First-principles data

formula; space group; theory; remark; mixing energy relative to In₂AlTe₄ and Ga₂AlTe₄ in the I4̄2m structure [meV per atom]
AlGaInTe₄; I4̄; HSE06; doubtful: it includes the strain energy of another functional's geometry; -10.46